beta-Si3N4 in P63/m, Ta(i) center, charge -2, spin 1/2, about C1 symmetry | HSE06 hybrid DFT (remark: a lower, rearranged state exists) | total spin population on the N atoms 0.16 electrons | total spin population on the Si atoms 0.05 electrons | total spin population on the Ta atoms 0.79 electrons
Si2N2O in Cmc21, V(N)-V(Si) complex, charge 0, spin 1/2, about C1 symmetry | r2SCAN on HSE06 geometries | total spin population on the N atoms 0.89 electrons | total spin population on the O atoms 0.10 electrons | total spin population on the Si atoms 0.01 electrons